DFT results

Within GGA-PBE, Ge-site Al (AlGe) in WMoGe2Si2 (Cmmm) (1 in 12) is found to have a density of states within about 0.4 eV of the Fermi level of 0.209 states/eV per atom.

Ti4Nb3Al9 (P4/mmm) was studied in WC, where its density of states within about 0.4 eV of the Fermi level equals 0.639 states/eV per atom.